DFT results

According to DFT-r2SCAN, monoclinic Br₄K₂RbTl [P2/m, monoclinic] has a mean distance between the bromine site and the 6 closest atoms of 3.354 Å. At the DFT-r2SCAN level, monoclinic Br₄GaIn₂Na [P2/m, monoclinic] shows a mean distance between the bromine site and the 6 closest atoms of 3.193 Å. According to DFT-r2SCAN, rhombohedral BaBrO₆RbSr [R3m, rhombohedral] (remark: doubtful: two programs disagree under PBEsol) has a mean distance between the bromine site and the 6 closest atoms of 1.805 Å.